Simulation summary

At the DFT (LDA) level, NaBaSF [P4/nmm] shows a lowest optical phonon frequency at Γ (imaginary shown as negative) of 81.11 cm^-1, a mean high-frequency relative permittivity of 3.886, a direction-averaged n(0) of 1.971 and a Δn (ne − no) of -0.079.
According to hybrid DFT (HSE06), YZrZnCd [I4/mmm] has a lowest optical phonon frequency at Γ (imaginary shown as negative) of 67.47 cm^-1.
At the DFT (PBEsol) level, ordered Sr0.5Ca0.5Cd [Fm-3m] shows a lowest optical phonon frequency at Γ (imaginary shown as negative) of 60.01 cm^-1, a λ of 0.367 and a conduction-electron mean free path at 300 K of 7.379 nm.
According to DFT (PBEsol), ordered Rb0.5K2.5P [P3m1] has a lowest optical phonon frequency at Γ (imaginary shown as negative) of 51.05 cm^-1.